{"compound": "pristine C54-TiSi2(001)", "system": "full inhibitor layer of (dimethylamino)trimethylsilane (bound by SiMe3(NMe2) → SiC3H9* + C2H6N*), inhibitor coverage 1.3 nm⁻² (molecules), 1.57 nm² cell", "method": "r²SCAN+rVV10", "remark": "the slab has a lower form", "mean length of the Si-Si bonds to the surface [Å]": 2.36, "mean length of the C-Ti bonds to the surface [Å]": 2.61, "mean Bader charge of a molecule's largest adsorbed fragment [e]": -0.22, "change in the cell's dipole moment from the uninhibited surface (positive if its positive end points outward) [e Å]": 0.80}